DFT results

| Formula | Symmetry | Functional | Result |
|---|---|---|---|
| monoclinic LaGeSe3 | P21/c | r²SCAN+rVV10 | distance between the nearest germanium and selenium atoms 2.33 Å; distance between the nearest lanthanum and selenium atoms 3.04 Å |
| orthorhombic Sr6IrAu2 | Pnnm | DFT (r2SCAN) | cell volume per atom 40 Å³/atom |
| orthorhombic Cr2RhB2 | Immm | r²SCAN + SOC | magnetocrystalline anisotropy K 1.53 MJ/m³; magneto-crystalline anisotropy energy E_MCA 0.25 meV per magnetic atom |
| orthorhombic La2Pd4Cu3 | Cmce | DFT (r2SCAN) | distance between the nearest palladium and copper atoms 2.55 Å; distance between the nearest lanthanum and palladium atoms 2.94 Å |
| monoclinic Co3Ni4Rh2 | C2/m | DFT (r2SCAN) | average QTAIM atomic volume of Co 10.4 Å3; average QTAIM atomic volume of Ni 10.7 Å3; average QTAIM atomic volume of Rh 14.7 Å3 |
| orthorhombic Nb2MnIr5 | Amm2 | DFT (r2SCAN) | Bader partial charge averaged over Nb sites 1.55 e; Bader partial charge averaged over Mn sites 0.72 e; Bader partial charge averaged over Ir sites -0.77 e |
| C24H10Cr2F4O10P2 | P-1 | r²SCAN+rVV10 | energy separation between the two highest valence bands 0.00 eV |
| monoclinic Ag2TeS | Cm | r²SCAN+rVV10 shifted to the HSE06 gap | calculated absorption edge offset above Eg 0.75 eV; direct absorption edge (α = 10 μm⁻¹) 1.48 eV; direct absorption coefficient at 589 nm 31 per μm; ideal solar cell efficiency for a 0.5 μm thick absorber with direct absorption only 10.2 % |